First-principles data

zinc-blende gallium arsenide, S dopant on an As site neighboring an As-site vacancy, N↑ − N↓ equivalent to 1 μB at q = +1 and 0 μB at q = 0 by DD-r2SCAN (remark: one charge is never the lowest (negative U); one vibration describes it poorly; from an extrapolated curve; such values missed their lab check) → Huang–Rhys S of the final charge state +1 after a vertical transition at the geometry of charge state 0 51
4H-silicon carbide, B dopant on a C site neighboring interstitial H, at the k site of C, total magnetic moment 1 μ_B for q = -1 and 0 μ_B for q = -2 by HISS (remark: one charge is never the lowest (negative U); the pair isn't bound at some charges; one vibration describes it poorly; such values missed their lab check) → Huang–Rhys S of the final charge state -1 after a vertical transition at the geometry of charge state -2 12, effective phonon frequency ħΩ for charge state -1 in the -1/-2 configuration coordinate diagram 90 meV, effective phonon frequency ħΩ for charge state -2 in the -1/-2 configuration coordinate diagram 108 meV, photoluminescence linewidth at 0 K for recombination of a valence-band hole with the defect in charge state -2 0.50 eV
low quartz (silica), O-site vacancy neighboring interstitial H, N↑ − N↓ equivalent to 0 μB at q = +1 and 1 μB at q = 0 by DFT (r2SCAN) (remark: one charge is never the lowest (negative U); one vibration describes it poorly; such values missed their lab check) → Huang–Rhys S of the final charge state +1 after a vertical transition at the geometry of charge state 0 79, effective phonon frequency ħΩ for charge state +1 in the +1/0 configuration coordinate diagram 32 meV, effective phonon frequency ħΩ for charge state 0 in the +1/0 configuration coordinate diagram 18 meV, photoluminescence linewidth at 0 K for recombination of a valence-band hole with the defect in charge state 0 0.54 eV
zinc-blende cadmium telluride, Sb dopant on a Cd site, N↑ − N↓ equivalent to 0 μB at q = +1 and 1 μB at q = 0 by HISS (remark: one vibration describes it poorly; such values missed their lab check) → Huang–Rhys S of the final charge state +1 after a vertical transition at the geometry of charge state 0 82, effective phonon frequency ħΩ for charge state +1 in the +1/0 configuration coordinate diagram 10 meV, effective phonon frequency ħΩ for charge state 0 in the +1/0 configuration coordinate diagram 7 meV, photoluminescence linewidth at 0 K for recombination of a valence-band hole with the defect in charge state 0 0.16 eV